DFT results

r2SCAN shifted to the HSE06 gap predicts that orthorhombic WHf<sub>2</sub>CaO<sub>8</sub> (#65) has a direct optical absorption onset E<sub>onset</sub> at 1 μm⁻¹ of 4.34 eV, a computed absorption onset relative to the band gap of 0.43 eV, a direct optical absorption onset E<sub>onset</sub> at 10 μm⁻¹ of 4.70 eV, a direct absorption coefficient at 589 nm of 0.00 per μm and an ideal solar conversion efficiency of a 0.5 micron thick PV cell without phonon-assisted absorption of 0.0 %.

r2SCAN+U shifted to the HSE06 gap gives trigonal Ta<sub>2</sub>CoSr<sub>3</sub>O<sub>9</sub> (#164) a direct optical absorption onset E<sub>onset</sub> at 1 μm⁻¹ of 3.99 eV, a computed absorption onset relative to the band gap of 0.58 eV, a direct optical absorption onset E<sub>onset</sub> at 10 μm⁻¹ of 5.18 eV, a direct absorption coefficient at 589 nm of 0.00 per μm and an ideal solar conversion efficiency of a 0.5 micron thick PV cell without phonon-assisted absorption of 0.1 %.

r2SCAN shifted to the HSE06 gap gives Rb2MgO2 (Ibam) a direct optical absorption onset E<sub>onset</sub> at 1 μm⁻¹ of 4.49 eV, a computed absorption onset relative to the band gap of 0.51 eV, a direct optical absorption onset E<sub>onset</sub> at 10 μm⁻¹ of 5.37 eV, a direct absorption coefficient at 589 nm of 0.00 per μm and an ideal solar conversion efficiency of a 0.5 micron thick PV cell without phonon-assisted absorption of 0.0 %.

r2SCAN shifted to the HSE06 gap predicts that tetragonal holmium vanadate (#141) (remark: 4f levels left out) has a direct optical absorption onset E<sub>onset</sub> at 1 μm⁻¹ of 4.84 eV, a computed absorption onset relative to the band gap of 0.36 eV, a direct optical absorption onset E<sub>onset</sub> at 10 μm⁻¹ of 5.24 eV, a direct absorption coefficient at 589 nm of 0.00 per μm and an ideal solar conversion efficiency of a 0.5 micron thick PV cell without phonon-assisted absorption of 0.0 %.

r2SCAN+rVV10 shifted to the HSE06 gap gives trigonal PaInRbCl<sub>6</sub> (#163) a direct optical absorption onset E<sub>onset</sub> at 1 μm⁻¹ of 4.59 eV, a computed absorption onset relative to the band gap of 1.32 eV, a direct optical absorption onset E<sub>onset</sub> at 10 μm⁻¹ of 5.27 eV, a direct absorption coefficient at 589 nm of 0.00 per μm and an ideal solar conversion efficiency of a 0.5 micron thick PV cell without phonon-assisted absorption of 0.2 %.

r2SCAN shifted to the HSE06 gap with spin–orbit coupling gives monoclinic potassium hexachlorotellurate(IV) a direct optical absorption onset E<sub>onset</sub> at 1 μm⁻¹ of 3.37 eV, a computed absorption onset relative to the band gap of 0.13 eV, a direct optical absorption onset E<sub>onset</sub> at 10 μm⁻¹ of 3.50 eV, a direct absorption coefficient at 589 nm of 0.00 per μm and an ideal solar conversion efficiency of a 0.5 micron thick PV cell without phonon-assisted absorption of 1.9 %.

r2SCAN+U shifted to the HSE06 gap gives monoclinic CrAgF<sub>4</sub> (#14) a direct optical absorption onset E<sub>onset</sub> at 1 μm⁻¹ of 4.24 eV, a computed absorption onset relative to the band gap of 0.74 eV, a direct optical absorption onset E<sub>onset</sub> at 10 μm⁻¹ of 5.15 eV, a direct absorption coefficient at 589 nm of 0.00 per μm and an ideal solar conversion efficiency of a 0.5 micron thick PV cell without phonon-assisted absorption of 0.1 %.

r2SCAN+rVV10 shifted to the HSE06 gap predicts that triclinic C<sub>21</sub>H<sub>19</sub>P (#1) has a direct optical absorption onset E<sub>onset</sub> at 1 μm⁻¹ of 3.74 eV, a computed absorption onset relative to the band gap of 0.14 eV, a direct optical absorption onset E<sub>onset</sub> at 10 μm⁻¹ of 3.79 eV, a direct absorption coefficient at 589 nm of 0.00 per μm and an ideal solar conversion efficiency of a 0.5 micron thick PV cell without phonon-assisted absorption of 0.4 %.

r2SCAN+rVV10 shifted to the HSE06 gap predicts that orthorhombic potassium tetrathioarsenate (#62) has a direct optical absorption onset E<sub>onset</sub> at 1 μm⁻¹ of 3.56 eV, a computed absorption onset relative to the band gap of 0.25 eV, a direct optical absorption onset E<sub>onset</sub> at 10 μm⁻¹ of 3.74 eV, a direct absorption coefficient at 589 nm of 0.00 per μm and an ideal solar conversion efficiency of a 0.5 micron thick PV cell without phonon-assisted absorption of 1.0 %.

r2SCAN shifted to the HSE06 gap predicts that Ag2SiF6 (C2/m) has a direct optical absorption onset E<sub>onset</sub> at 1 μm⁻¹ of 5.20 eV, a computed absorption onset relative to the band gap of 0.63 eV, a direct optical absorption onset E<sub>onset</sub> at 10 μm⁻¹ of 6.99 eV, a direct absorption coefficient at 589 nm of 0.00 per μm and an ideal solar conversion efficiency of a 0.5 micron thick PV cell without phonon-assisted absorption of 0.0 %.

r2SCAN shifted to the HSE06 gap gives orthorhombic ScRbF<sub>4</sub> (#63) a direct optical absorption onset E<sub>onset</sub> at 1 μm⁻¹ of 8.95 eV, a computed absorption onset relative to the band gap of 0.27 eV, a direct optical absorption onset E<sub>onset</sub> at 10 μm⁻¹ of 9.21 eV, a direct absorption coefficient at 589 nm of 0.00 per μm and an ideal solar conversion efficiency of a 0.5 micron thick PV cell without phonon-assisted absorption of 0.0 %.

r2SCAN shifted to the HSE06 gap gives RbGa3P6O20 (C2221) a direct optical absorption onset E<sub>onset</sub> at 1 μm⁻¹ of 7.67 eV, a computed absorption onset relative to the band gap of 0.82 eV, a direct optical absorption onset E<sub>onset</sub> at 10 μm⁻¹ of 8.52 eV, a direct absorption coefficient at 589 nm of 0.00 per μm and an ideal solar conversion efficiency of a 0.5 micron thick PV cell without phonon-assisted absorption of 0.0 %.